formula  space group  system  method  remark  result
trigonal YAl2Si2  P-3m1, no. 164  geometry optimized at the r²SCAN level  HSE06 + Boltzmann transport with a constant mean free path  the same calculation in r2SCAN missed its lab check; so anisotropic that a polycrystal's value can lie far from the mean  normal Hall coefficient at 295 K (low field along a, negative for n-type conduction) -8.19 ×10⁻¹⁰ m³/C; ordinary weak-field Hall coefficient at 295 K with the field along the c axis (negative for electron-like carriers) -2.74 ×10⁻¹⁰ m³/C; direction-averaged ordinary low-field Hall coefficient R_H at 295 K (negative for electrons) -6.37 ×10⁻¹⁰ m³/C
Ga/Nb co-doped tetragonal Hf0.5Zr0.5O2 (P42/nmc) with 12.5% Ga and 12.5% Nb on the cation sites  -  fully relaxed Hf12Zr12Ga4Nb4O64 supercell, one special quasi-random structure  HSE06 on r2SCAN+rVV10 geometries  the same calculation in r2SCAN+rVV10 missed its lab check; the tetragonal cell is distorted, and is tetragonal only on average  energy referenced to the polar Pca21 structure -20.2 meV per formula unit
elementary step SiH3SiHSiH3* + * → SiH3SiH* + SiH3* on tetragonal MoSi2(112) with Si termination  -  -  r2SCAN+rVV10//rev-vdW-DF2  the same calculation in rev-vdW-DF2 missed its lab check; the saddle is mainly another motion than the bond's breaking  forward activation barrier from the adsorbed reactant 0.55 eV
the aqueous oxidation of the Si-Si bond of Si(SiH3)(NH2)(OH)-SiH3 (a cluster model of silicon with nitrogen) by HO2⁻  -  3 further explicit waters, etchant at 1 mol/L, multistep oxidation  LC-ωPBE-D3(BJ)/SMD//B3LYP-D4  this method missed its lab check; the change with temperature is unreliable  base-10 logarithm of the per-bond Eyring rate in s⁻¹ at 80 °C and an etchant concentration of 1 mol L⁻¹ 5.3
clean Cu(111) surface  -  reaction Zr(NMe2)4 → Zr(NMe2)3* + NMe2* (Zr(NMe2)4 = tetrakis(dimethylamido)zirconium) at a full inhibitor layer of acetic acid (bound by AcOH → C2H3O2* + ½ H2; 6.7 per nm²), less one molecule per cell,, 10 Pa gas pressure, 1.48 nm² cell  transition-state theory on rev-vdW-DF2//r2SCAN+rVV10  not checked against measurements; a higher saddle may lie on the way; the inhibitors move aside, over an unknown barrier; the top may be a constrained point on the way into the layer; with estimated vibrations  log10[k(250 °C)/s⁻¹] for the adsorbed precursor state reacting 7.2
Ta((CH3)3CNH)(NH2) adsorbed on N-terminated ε-TaN(10-11)  -  -  rev-vdW-DF2  this method missed its lab check  formation energy (reference phases: Ta(s), CH4(g), NH3(g), H2(g)) -0.09 eV
fluorine-terminated silicon (111) surface with one F on each topmost atom  -  recoil ejection of SiF from the surface, one run with SiF recoiling as a unit at an initial 7.628 eV along the outward normal, bound to the surface by 3 Si–Si bonds, its Si starting 1.61 Å below the uppermost atom, 1.15 nm² supercell at 0 K  r2SCAN molecular dynamics  -  net spin moment inside the atomic spheres of the SiF at 9.45 fs 0.00 μB; net spin moment inside the atomic spheres of the SiF at 20.08 fs 0.00 μB; net spin moment inside the atomic spheres of the SiF at 33.76 fs 0.20 μB; net spin moment inside the atomic spheres of the SiF at 50.28 fs 0.08 μB; net spin moment inside the atomic spheres of the SiF at 68.81 fs 0.10 μB; net spin moment inside the atomic spheres of the SiF at 91.69 fs 0.17 μB
gas-phase reaction GaH(NMe2)2 → GaH(NMe2) + NMe2  -  -  a collision-limit estimate on r2SCAN-D4//PBE0-D3(BJ)  not checked against measurements  log10 of the upper-bound first-order rate constant (s⁻¹) in the high-pressure limit at 200 °C -11.7; log10 of the upper-bound first-order rate constant (s⁻¹) in the high-pressure limit at 300 °C -6.2; log10 of the upper-bound first-order rate constant (s⁻¹) in the high-pressure limit at 400 °C -2.3
monoclinic InGaZnO4 (IGZO)  P2/m, no. 10  lithium dopant on a zinc site complexed with a nitrogen dopant on an oxygen site, Ga and Zn ordered in rows, charge +3, spin 1/2, on the O site with 2 Ga and 2 Zn at a mean 1.99 Å, about C1 symmetry, nucleus: Li with 2 O at 1.74 to 1.80 Å, 1 N at 1.86 Å and 1 Ga at 2.59 Å, part of the defect, 1.86 Å from the atom with the most spin  r2SCAN on HSE06 geometries  -  isotropic HFCC of ⁷Li 24.9 MHz; anisotropic ⁷Li hyperfine constant b (A∥ = a + 2b) 4.55 MHz; ⁷Li quadrupolar coupling constant C_Q -0.35 MHz; Voronoi atomic spin population ρ 0.025 electrons
gas-phase reaction ZnEt → Zn + Et  -  -  a collision-limit estimate on PBE0-D3(BJ)  not checked against measurements  log10 of the upper-bound first-order rate constant (s⁻¹) in the high-pressure limit at 200 °C 10.4; log10 of the upper-bound first-order rate constant (s⁻¹) in the high-pressure limit at 300 °C 11.4; log10 of the upper-bound first-order rate constant (s⁻¹) in the high-pressure limit at 400 °C 12.0
sinoite (disilicon dinitride oxide)  -  nitrogen monovacancy, charge 0, spin 1/2, about C1 symmetry, nucleus: O with 2 Si at 1.63 to 1.64 Å, 3.88 Å from the atom with the most spin  DFT-HSE06  a lower, rearranged state exists; the state is in doubt  isotropic part of the ¹⁷O hyperfine tensor -27.8 MHz; ¹⁷O dipolar hyperfine coupling T (A∥ = a_iso + 2T) -2.24 MHz; oxygen-17 quadrupole coupling constant (QCC) -5.60 MHz; electric field gradient asymmetry parameter 0.06; Voronoi atomic spin population ρ 0.015 electrons; spin-up minus spin-down s occupation in the atom's PAW sphere 0.003 electrons
gas-phase reaction Ir(MeCp)(C4H6) → Ir(C4H6) + MeCp  -  C4H6: butadiene  CCSD(T)//PBE0-D3(BJ)  not checked against measurements  bond dissociation enthalpy at 298 K 528.8 kJ mol⁻¹
initially bare Si0.5Ge0.5(100), with buckled dimers (p(2×2)), after adsorbing 4.9 HF per nm²  -  1.23 nm² supercell  r2SCAN+rVV10  a rebuilt layer, which a real surface needn't reach; from a provisional projection; one random arrangement of the alloy  mean H-Ge ICOHP for added H bonded to 1 Ge -6.13 eV; average H–Ge ICOBI of added H atoms coordinated to 1 Ge 0.93
glassy ZrF4  -  reaction Zr* + 4 F* + 2 Sn(acac)2(g) → Zr vacancy + ZrF2(acac)2(g) + 2 SnF(acac)(g) at a top Zr atom (originally bonded to 6 F), 1.39 nm² supercell  HSE06-D3(BJ)//r2SCAN+rVV10  r2SCAN+rVV10 missed its lab check on which materials etch; one site of one small amorphous model  total reaction energy per atom removed 1.85 eV
alpha-gallium oxide  -  magnesium dopant on a gallium site, in the q = -1 charge state  DFT-r2SCAN  -  distance between Mg and its 3 nearest O neighbours 2.00 Å; Mg–O bond-stretching force constant (3 nearest O neighbours) 4.7 eV/Å²; distance from Mg to each of its 4th through 6th closest O neighbors 2.12 Å; k_stretch(Mg–O) for the 4th–6th nearest O 1.3 eV/Å²
the gas-phase dissociation Zn(allyl)Cl → ZnCl + allyl  -  -  ωB97M-V//ωB97X-D3(BJ)  not checked against measurements  BDE(0 K) 2.49 eV